DFT results

| compound | space group | functional | atomic volume [Å³ per atom] |
|---|---|---|---|
| trigonal Rb2AgBiI6 | P-3, No. 147 | r²SCAN+rVV10 | 41.5 |